{"compound": "methylated a-SiO2 representing SiOCH, with surface densities of 2.8 nm⁻² for Si-CH3 and 1.4 nm⁻² for OH", "system": "pyridine adsorbed, lateral cell area: 1.45 nm²", "method": "r²SCAN+rVV10", "remark": "one patch of a glass that a learned potential made; the slab may have a lower form", "shortest distance from the molecule's N to the surface's H [Å]": 1.63, "net Bader charge of the adsorbed molecule [e]": 0.08}
{"compound": "gallium zinc oxide (amorphous, 2 Ga per 1 Zn)", "system": "O atom (bonded to 2 Ga and 1 Zn at 1.83 to 1.94 Å), quenched structure 2, no defects", "method": "DFT (r2SCAN)", "remark": "such values missed their lab check; a learned potential made the glass", "quadrupole coupling C_Q of ¹⁷O [MHz]": 2.95, "field-gradient asymmetry η": 0.17}
{"compound": "a-Al2O3 slab with 7.2 surface OH per nm²", "system": "reaction [C4H9O3P]H* + MoO2Cl2 → [C4H9O3P]MoOCl2(OH)* at a full inhibitor layer of butylphosphonic acid (bound by BuPO3H2 + OH* → PC4H10O3* + H2O; 5.4 per nm²), 1.11 nm² supercell, gas pressure 10 Pa", "method": "transition-state theory on HSE06-D3(BJ)//r²SCAN+rVV10", "remark": "not checked against measurements; an unconfirmed saddle; one patch of a glass that a learned potential made; the reference layer relaxed to a lower form; the slab has a lower form; with estimated vibrations", "Arrhenius activation energy of the reaction from the adsorbed state (400 °C) [eV]": 1.39, "log10 of the rate constant of the reaction from the adsorbed state in s⁻¹ (400 °C)": 1.9, "log10 of the reverse rate constant in s⁻¹ (400 °C)": 5.9, "log10 of the forward rate per site in s⁻¹, ignoring the reverse reaction (400 °C)": -8.0}
{"compound": "β-ZrF4(100)", "system": "reaction Zr* + 4 F* + Hhfac(g) → Zr vacancy + ZrF3(hfac)(g) + HF(g) at a top Zr atom (originally bonded to 6 F), 1.54 nm² cell", "method": "rev-vdW-DF2//r²SCAN+rVV10", "remark": "r2SCAN+rVV10 missed its lab check on which materials etch", "overall reaction energy per atom removed [eV]": 2.59}